| Compound | Space group | Case | Theory | Remark | Result | measured |
|---|---|---|---|---|---|---|
| manganese diboride | P6/mmm, No. 191 | +2.25% shear strain between [11-20] and [0001] | DFT (PBE) | not the ground state | density of states N(E) averaged over approximately EF ± 0.2 eV 0.319 states/eV per atom; mean Fermi speed 4.749 10⁵ m/s; spin polarization around the Fermi energy 1.17 %; maximum local spin moment 1.816 Bohr magnetons; E(ε) − E(0) 1.585 meV per atom; shear stress σs 2.982 GPa | unstrained MnB2 (P6/mmm): ordered moment = 2.6 μB (for Mn, 77 K) |
| MnFe2Ni5 | C222, No. 21 | - | DFT (PBEsol) | - | density of states N(E) averaged over approximately EF ± 0.2 eV 0.944 states/eV per atom; spin polarization around the Fermi energy -37.76 %; maximum local spin moment 2.905 Bohr magnetons | - |
| IrPt | R-3m, No. 166 | - | DFT-LDA | - | density of states N(E) averaged over approximately EF ± 0.2 eV 1.344 states/eV per atom; mean Fermi speed 4.789 10⁵ m/s | - |
| Ta4NbHfC4 | C2/m, No. 12 | - | DFT (PBE) | - | density of states N(E) averaged over approximately EF ± 0.2 eV 0.310 states/eV per atom | - |
| body-centered cubic columbium | - | -1% biaxial strain in the (001) plane | WC | - | density of states N(E) averaged over approximately EF ± 0.2 eV 1.477 states/eV per atom; mean Fermi speed 5.727 10⁵ m/s | - |
| Zr5C2N3 | C2/m, No. 12 | +1.5% uniaxial strain along [100], other dimensions held | r2SCAN meta-GGA | - | density of states N(E) averaged over approximately EF ± 0.2 eV 0.271 states/eV per atom; E(ε) − E(0) 3.949 meV per atom; axial stress under uniaxial loading (tensile positive) 6.863 GPa | - |
| OsFe5Pt2 | Cmmm | - | DFT (PBE) | - | density of states N(E) averaged over approximately EF ± 0.2 eV 1.214 states/eV per atom; spin polarization around the Fermi energy -1.94 %; maximum local spin moment 2.675 Bohr magnetons | - |
| AuAlI4 | R-3m | - | r2SCAN meta-GGA | - | density of states N(E) averaged over approximately EF ± 0.2 eV 0.862 states/eV per atom | - |
| HfTaPd2Si4 | Pm | +2% biaxial strain in the (100) plane, other dimensions held | DFT-LDA | - | density of states N(E) averaged over approximately EF ± 0.2 eV 0.320 states/eV per atom | - |
| FeBiI | Pmn21 | - | DFT (PBEsol) | - | density of states N(E) averaged over approximately EF ± 0.2 eV 0.727 states/eV per atom; spin polarization around the Fermi energy -48.85 %; maximum local spin moment 1.849 Bohr magnetons | - |
| D022-TiGa3 | I4/mmm, No. 139 | -1% uniaxial strain along [110] | DFT (PBE) | - | density of states N(E) averaged over approximately EF ± 0.2 eV 0.364 states/eV per atom; mean Fermi speed 5.530 10⁵ m/s; E(ε) − E(0) 1.386 meV per atom; axial stress under uniaxial loading (tensile positive) -2.464 GPa | - |
| Hf2ZrTi2N5 | Imm2 | +3% biaxial strain in the (001) plane | vdW-DF-cx | - | density of states N(E) averaged over approximately EF ± 0.2 eV 0.385 states/eV per atom; E(ε) − E(0) 30.42 meV per atom; average in-plane normal stress (+ tensile, − compressive) 14.25 GPa | - |
| Ga2NP | R3m, No. 160 | on the lattice of Al2NP | DFT-LDA | - | density of states N(E) averaged over approximately EF ± 0.2 eV 0.077 states/eV per atom | - |
| Ti2MoN3 | P-3m1, No. 164 | at 10 GPa | DFT (PBEsol) | - | density of states N(E) averaged over approximately EF ± 0.2 eV 0.482 states/eV per atom | - |
| CdSiCTe | P3m1 | - | DFT (PBEsol) | - | density of states N(E) averaged over approximately EF ± 0.2 eV 0.278 states/eV per atom; mean Fermi speed 3.370 10⁵ m/s | - |
| elemental rhodium | Fm-3m, No. 225 | - | SCAN | - | density of states N(E) averaged over approximately EF ± 0.2 eV 1.192 states/eV per atom; mean Fermi speed 6.536 10⁵ m/s; shear modulus (VRH average) 165.3 GPa; E_Hill 413.8 GPa; elastic tensor component C11 465.4 GPa; elastic tensor component C12 183.1 GPa | shear modulus = 147.1 GPa (fcc), Young's modulus = 386 GPa (293 K, 99% purity), C11 = 413 GPa (fcc, 300 K), C12 = 194 GPa (single crystal) |
| CdAgCu | Imma, No. 74 | - | AM05 | - | density of states N(E) averaged over approximately EF ± 0.2 eV 0.338 states/eV per atom | - |
| NbSiC2 | R3m, No. 160 | - | DFT-LDA | - | density of states N(E) averaged over approximately EF ± 0.2 eV 0.472 states/eV per atom; mean Fermi speed 3.333 10⁵ m/s | - |
| cubic hafnium(II) hydride | - | - | DFT-LDA | - | density of states N(E) averaged over approximately EF ± 0.2 eV 0.399 states/eV per atom; mean Fermi speed 2.881 10⁵ m/s | - |
| TiMoCr2C2 | P4mm, No. 99 | - | DFT (PBEsol) | - | density of states N(E) averaged over approximately EF ± 0.2 eV 0.634 states/eV per atom | - |
| ordered Hf1.5Zr0.5CN | Pm, No. 6 | - | revTPSS | - | density of states N(E) averaged over approximately EF ± 0.2 eV 0.243 states/eV per atom | - |
| SnCuO2 | P4mm, No. 99 | - | optB88-vdW | - | density of states N(E) averaged over approximately EF ± 0.2 eV 0.447 states/eV per atom; mean Fermi speed 3.245 10⁵ m/s | - |
| aluminium antimonide | Pmmn, No. 59 | -0.8% biaxial strain in the (100) plane | DFT (PBEsol) | - | density of states N(E) averaged over approximately EF ± 0.2 eV 0.471 states/eV per atom; mean Fermi speed 7.277 10⁵ m/s; E(ε) − E(0) 0.789 meV per atom; average in-plane normal stress (+ tensile, − compressive) -0.805 GPa | - |
| Cu3Se2 | P4mm, No. 99 | on the lattice of Cu3Te2 | r2SCAN meta-GGA | - | density of states N(E) averaged over approximately EF ± 0.2 eV 0.652 states/eV per atom | - |